At the DFT-PBEsol level, HfNbVTiSi8 (Amm2) (2 + 2 superlattice) shows a mass per unit volume of 5.742 g/cc, a mean NN distance of 2.489 Å, a unit-cell edge length a of 14.32 Å, a unit-cell edge length b of 3.536 Å, a c-axis length of 13.58 Å and an average distance from Nb to its 10 nearest neighbors of 2.685 Å. According to DFT-PBEsol, ordered PdGe0.5Si0.5 (Pmn2_1, No. 31) has a mass per unit volume of 8.580 g/cc, a mean NN distance of 2.458 Å, a unit-cell edge length a of 3.487 Å, a unit-cell edge length b of 5.667 Å, a c-axis length of 6.141 Å and an average distance from Pd to its 10 nearest neighbors of 2.687 Å. According to DFT-PBE, Bi2 Gd1 La1 Pt2 (P-4m2, No. 115) (1 + 1 superlattice) has a mass per unit volume of 11.25 g/cc, a mean NN distance of 2.968 Å, a unit-cell edge length a of 4.867 Å, a c-axis length of 6.881 Å, an average distance from Gd to its 4 nearest neighbors of 2.943 Å and an average distance from La to its 4 nearest neighbors of 3.018 Å. At the DFT-r2SCAN level, C1 Pb2 Si1 (P-4m2, No. 115) shows a mass per unit volume of 7.804 g/cc, a mean NN distance of 2.451 Å, a unit-cell edge length a of 4.067 Å, a c-axis length of 5.847 Å and an average distance from Pb to its 4 nearest neighbors of 2.510 Å. At the DFT-PBE level, Ti2FeNiSn2 (P-4m2) (1 + 1 superlattice) shows a mass per unit volume of 6.918 g/cc, a mean NN distance of 2.584 Å, a unit-cell edge length a of 4.237 Å, a c-axis length of 5.986 Å, an average distance from Fe to its 8 nearest neighbors of 2.590 Å and an average distance from Ni to its 8 nearest neighbors of 2.597 Å. At the PBE+D3(BJ) level, Sn2Ge2S4Se3Te (P3m1) (4 + 4 superlattice) shows a mass per unit volume of 5.327 g/cc, a mean NN distance of 2.595 Å, a unit-cell edge length a of 3.645 Å, a c-axis length of 47.43 Å, an average distance from Sn to its 6 nearest neighbors of 2.660 Å and an average distance from Ge to its 6 nearest neighbors of 2.568 Å. According to DFT-PBEsol, ordered Hf0.5Ti0.5VCN (P4/mmm, No. 123) (1 + 1 superlattice) has a mass per unit volume of 8.050 g/cc, a mean NN distance of 2.058 Å, a unit-cell edge length a of 3.054 Å, a c-axis length of 8.413 Å, an average distance from Ti to its 6 nearest neighbors of 2.119 Å and an average distance from Hf to its 6 nearest neighbors of 2.162 Å. According to DFT-PBE, ordered Mg0.5Zn0.5O (P3m1, No. 156) (2 + 2 superlattice) has a mass per unit volume of 4.112 g/cc, a mean NN distance of 1.996 Å, a unit-cell edge length a of 3.298 Å, a c-axis length of 10.44 Å, an average distance from Zn to its 4 nearest neighbors of 2.008 Å and an average distance from Mg to its 4 nearest neighbors of 1.991 Å. At the DFT-PBE level, Ga4AsPSb2 (P-4m2) (2 + 2 superlattice) shows a mass per unit volume of 5.016 g/cc, a mean NN distance of 2.531 Å, a unit-cell edge length a of 4.189 Å, a c-axis length of 23.70 Å, an average distance from P to its 4 nearest neighbors of 2.465 Å and an average distance from As to its 4 nearest neighbors of 2.523 Å. At the DFT-PBEsol level, ordered AlAs0.5P0.5 (R3m, No. 160) (2 + 2 superlattice) shows a mass per unit volume of 3.064 g/cc, a mean NN distance of 2.398 Å, a unit-cell edge length a of 3.942 Å, a c-axis length of 38.63 Å, an average distance from P to its 4 nearest neighbors of 2.391 Å and an average distance from As to its 4 nearest neighbors of 2.438 Å. According to DFT-PBE, ordered Ta2Mo0.5W0.5Co (P4/nmm, No. 129) (2 + 2 superlattice) has a mass per unit volume of 14.72 g/cc, a mean NN distance of 2.738 Å, a unit-cell edge length a of 4.472 Å, a c-axis length of 12.65 Å, an average distance from Mo to its 8 nearest neighbors of 2.736 Å and an average distance from W to its 8 nearest neighbors of 2.742 Å. According to rev-vdW-DF2, TiReS2TeSe (P3m1) (2 + 2 superlattice) has a mass per unit volume of 6.764 g/cc, a mean NN distance of 2.493 Å, a unit-cell edge length a of 3.385 Å, a c-axis length of 24.98 Å, an average distance from Te to its 3 nearest neighbors of 2.763 Å and an average distance from Se to its 3 nearest neighbors of 2.556 Å.